Ca2Pd3Au [R-3m], neutral H interstitial, 24-atom cell / r2SCAN / density of states within about 0.4 eV of the Fermi energy: 0.384 states/eV per atom
KRb₂TiCl₆ [#148] / HISS / theoretical band gap: 4.18 eV
Sr2RuGaN [P4/mmm] / PBEsol / density of states within about 0.4 eV of the Fermi energy: 0.484 states/eV per atom
Ba₄SbTe₂Br(100) [#139], 13.8 Å film / rev-vdW-DF2 / theoretical band gap: 0.73 eV
GaAl2Sb3 [P2], Pb substituting for Ga, 1 in 4 / PBEsol / theoretical HOMO-LUMO gap: 0.000 eV
NiCu₄(101) [#139], 5.0 Å film / r2SCAN / work function φ: 4.63 eV
Ti₃Rh₄In [#12] / r2SCAN / volume: 15.4 Å³/atom
Cs₂Ga₂As₂O, film with its surfaces parallel to the (110) planes, about 8 Å thick (on the ordered crystal's own axes), with Rb for the outermost Cs / PBEsol / VBM depth below vacuum: 3.29 eV
SrSiO3 [Pm-3m], Hf substituting for Sr, 1 in 8 / revTPSS (remark: doubtful) / net μ_spin per cell: 0.221 Bohr magnetons / maximum atom-resolved spin moment: 0.022 Bohr magnetons
Sc3In2GaN6 [Amm2], neutral N vacancy (site 6 of 6), 24-atom cell, from the pure elements / PBEsol / defect formation enthalpy ΔHf: 2.73 eV
ZrCuAl2 [C2/m], Ti substituting for Zr (16-fold site), 1 in 9 / r2SCAN / density of states within about 0.4 eV of the Fermi energy: 0.303 states/eV per atom
HfTa₅Ir₁₀ [#10] / r2SCAN / E_f: -0.68 eV/atom
NaO [Immm], (010) surface, 14.5 Å film / TASK (remark: doubtful: the result may have an error that comes from the set-up or the analysis) / theoretical Eg (direct): 3.318 eV
Na₂ZnSnS₄ [#121] / r2SCAN / arithmetic mean of the Voigt and Reuss shear moduli: 8.89 GPa / aggregate Young's modulus Y (VRH): 24.89 GPa / elastic modulus C11: 48.77 GPa / elastic modulus C12: 43.71 GPa / elastic modulus C13: 30.25 GPa / elastic modulus C33: 70.56 GPa
RhPt₃Pd₃(0001) [#148], 9.0 Å film / r2SCAN+SOC / theoretical band gap: 0.00 eV
YCuIn [P-62m], (10-10) surface, 6.4 Å film / HSE06 / work function φ: 3.18 eV
TiSnPtS₆ [#146], two-dimensional crystal, 3 layers / mTASK (remark: doubtful: the cells may differ in a second way, such as a distortion that only some of them made, so their differences needn't come from the stated change) / CBM depth below vacuum: 5.09 eV
PbTiO₃ [#12] / HSE06 / theoretical Eg (direct): 3.962 eV
IrNi₃Se₈ [#164] / r2SCAN+D3(BJ) / E_f: -0.35 eV/atom
RbScS₂(112̄0) [#166], 9.5 Å film / LDA / surface energy per unit area: 0.69 J/m²
Hf₅C₄N [#71] / HSE06 (remark: doubtful: it includes the strain energy of another functional's geometry) / E_f: -1.27 eV/atom
LaIrRhO6 [P312] / optB88-vdW (remark: not the ground state; doubtful: it includes the strain energy of another functional's geometry) / LaIr₂O₆–LaRh₂O₆ mixing energy (P3̄1m endmembers as reference): -23.11 meV atom⁻¹
Co₂AgCu [#139], neutral Co monovacancy (VCo), 36-atom cell, from the pure elements / BEEF-vdW (remark: doubtful: it includes the strain energy of another functional's geometry) / defect formation enthalpy ΔHf: 0.60 eV
ordered Ta₀.₁₂₅Nb₀.₈₇₅P [#38], neutral Nb monovacancy (VNb) (site 3 of 5), 32-atom cell, from the pure elements / HSE06 (remark: doubtful: it includes the strain energy of another functional's geometry) / defect formation enthalpy ΔHf: 5.19 eV